DFT results

With DFT (r2SCAN), we obtain for AlB2-type ZrB2 (uniaxial strain ∥ [1-100]: -1.6%) an average transverse strain of 0.241 %. With DFT (r2SCAN), we obtain for Ti2InC (space group P63/mmc) (-1.5% uniaxial strain along [0001]) an average transverse strain of 0.240 %. Calculations on InFeB2O6 (space group R-3) (uniaxial strain ∥ [11-20]: +1%) with hybrid DFT (HSE06) (remark: not the ground state) yield an average transverse strain of -0.330 %. With DFT (r2SCAN), we obtain for SnGe2Si5 (space group P-42m) (uniaxial strain ∥ [001]: +2%) an average transverse strain of -0.520 %. Calculations on Mg2ZnO3 (space group I4/mmm) (uniaxial strain ∥ [001]: -1.6%) with DFT (r2SCAN) yield an average transverse strain of 0.480 %. Calculations on GeSbTe3 (space group R3m) (uniaxial strain ∥ [1-100]: -2.4%) with r2SCAN+rVV10 yield an average transverse strain of 0.804 %. With DFT (r2SCAN), we obtain for In3Al3NP5 (space group P3m1) (uniaxial strain ∥ [1-100]: +1.5%) an average transverse strain of -0.397 %. Calculations on Cd2HgZnS4 (space group R3m) (uniaxial strain ∥ [1-100]: +3%) with hybrid DFT (HSE06) yield an average transverse strain of -0.998 %. With DFT (r2SCAN), we obtain for AlB2-type HfB2 (space group P6/mmm) (uniaxial strain ∥ [11-20]: +3%) an average transverse strain of -0.436 %. Calculations on RbPtO6Cl (space group P312) (uniaxial strain ∥ [0001]: +1%) with DFT (r2SCAN) yield an average transverse strain of -0.059 %. Calculations on CdI2-type HfSe2 (uniaxial strain ∥ [1-100]: +0.8%) with HSE06+D3 yield an average transverse strain of -0.122 %. Calculations on SiC (space group P-6m2) (uniaxial strain ∥ [0001]: -1%) with r2SCAN+rVV10 yield an average transverse strain of 0.003 %.